DFT results

the reaction AlH(CH3)2* → Al(CH3)2* + H* on Al/Ir-terminated IrAl(110) precovered with 7.8 Cl per nm², 1.02 nm² cell / harmonic transition-state theory on RPBE//rev-vdW-DF2 (remark: the saddle has no imaginary mode on a rigid slab; the layer rearranges into a higher form than its reference, and a lower one may exist; the saddle is mainly another motion than the bond's breaking) / log10 of the backward rate constant in s⁻¹ (300 °C, per site at unit coverages) 2.2
dissociation of adsorbed AlHCl2 into adsorbed AlHCl and Cl on the Al/Ru-terminated RuAl(110) surface / harmonic transition-state theory on optB88-vdW//rev-vdW-DF2 (remark: the same calculation in rev-vdW-DF2 missed its lab check on barriers) / log10 of the forward rate constant in s⁻¹ (200 °C) 10.9 / log10 of the forward rate constant in s⁻¹ (300 °C) 11.3 / log10 of the forward rate constant in s⁻¹ (400 °C) 11.5 / log10 of the backward rate constant in s⁻¹ (300 °C, per site at unit coverages) 10.2 / log10 of the reaction probability per collision from the gas (300 °C) 0.0
aqueous [Co(CH2N5)(OH)(H2O)4]⁺, octahedral, singlet, ligand bound by 1 ring N; ligand, in any protonation state: 5-aminotetrazolate / ωB97M-V/SMD//B3LYP-D4 with no outer waters (remark: a structure keeps a stray imaginary mode) / Wiberg bond order from Co to the ligand's ring N 0.47 / Wiberg bond order from Co to hydroxide 0.61 / lowest Wiberg bond order from Co to water 0.23 / highest Wiberg bond order from Co to water 0.34
otherwise H-saturated Ge(110), reaction PH2* + H* → PH* + H2(g) (elimination from an adsorbed fragment; the group's H leaves with the other site's H) at two bonded surface atoms (Ge-PH2 and Ge-H), 1.36 nm² cell / HSE06-D3(BJ)//r2SCAN+rVV10 (remark: not checked against measurements; the path's product lies well above the lowest) / reverse barrier (from the adsorbed products) 0.08 eV
Zr(N(CH3)2)3Cp adsorbed on Si-terminated ZrSi2(021) (axes c < a < b) / RPBE//rev-vdW-DF2 (remark: the same calculation in rev-vdW-DF2 missed its lab check) / formation energy (against Zr(N(CH3)2)3Cp(g)) 0.45 eV / formation energy (against Zr(s), CH4(g), NH3(g) and H2(g)) 11.86 eV
cubic NiAl (Pm-3m), solute Ca atoms, rich limits set by the pure elements or spontaneous vacancies, ignoring other compounds / optB86b-vdW on r2SCAN geometries (remark: the same calculation in r2SCAN missed its lab check) / equilibrium activation energy of diffusion by Al vacancies, from its most stable site (Ni-rich) 2.32 eV / equilibrium activation energy of diffusion by Al vacancies, from its most stable site (Al-rich) 3.38 eV
amorphous In-Ga-Zn oxide (In:Ga:Zn = 2:1:3), In atom (bonded to 6 O at 2.07 to 2.34 Å), defect-free, quenched sample 7 / r2SCAN (remark: such values missed their lab check, which had only other elements; a learned potential made the glass; the sign means little, as η is near 1) / quadrupole coupling C_Q of ¹¹⁵In 208 MHz / field-gradient asymmetry η 0.97
non-crystalline Hf2Si2O5N2, reaction Si-O + HCl → Si-Cl + H-O of one molecule with one Si-O bond, at one 1.67 Å bond picked as typical, with the attacked Si bonded to 2 O and 2 N, and the leaving O to 2 Si at an angle of 129° to the bond / r2SCAN+rVV10 (remark: a learned potential made the glass; other bonds change too; the highest of 2 saddles; rough, as the saddle's unstable mode wasn't resolved) / zero-point correction to the transition-state energy (relative to the free gas and the empty glass) 0.12 eV
OH-covered a-HfO2 (6.7 per nm²), recoil ejection of OH from the surface, kick along the outward normal to the group OH as a whole, which has 2 O-Hf bonds to the surface and whose O lies 1.41 Å below the highest atom, 1.19 nm² cell at 0 K / r2SCAN molecular dynamics (remark: not checked against measurements; a learned potential made the glass; the threshold for a recoil of one of its atoms alone could be quite different) / threshold recoil energy 7.86 eV / ratio of the threshold recoil energy to the frozen-atom removal energy 1.22
α-Al2O3 (R-3c), Tc on Al's site, in its lowest form at each charge / HSE06 (remark: the supercell may bias an open shell's anisotropy; not checked against measurements) / slope of the formation energy with tensile biaxial strain in the (001) plane (charge -1, Fermi level at the valence band top) -311 meV/% / slope of the formation energy with tensile strain under uniaxial stress along [100] (charge -1, Fermi level at the valence band top) -109 meV/%
short-circuited TiN(111)/Hf0.5Zr0.5O2(001)/TiN(111) capacitor with a polar Pca2_1 film and Ti-terminated electrodes, 8 cation planes thick, ordered alloy, rock-salt TiN strained to fit the film, single domain, polarization counted from cubic fluorite, with Al in place of all the outermost cations and 1/2 O removed for each outermost cation at its top interface / r2SCAN+rVV10 (remark: not checked against measurements; an interface reacted; such voltages were far off in lab checks, mostly with the wrong sign) / built-in voltage (top electron barrier minus bottom, at zero displacement field) 0.49 V
hydrogen-passivated Si(100)-2×1 surface with one H bonded to each dimer Si atom, reaction Si-H* + Ge2H6 → Si-GeH3* + GeH4 (ligand exchange on a hydrogen-ended surface; GeH3 = germyl), 1.18 nm² cell / r2SCAN+rVV10 (remark: not checked against measurements) / adsorption energy before reaction (negative if bound) -0.36 eV / reaction energy (from the separated reactants to the separated products) 1.20 eV / reaction energy (from the separated reactants to the separated products, at the best site found) -0.15 eV / reaction energy (from the separated reactants to the adsorbed products, before desorption) 1.02 eV / desorption energy of the gaseous product 0.18 eV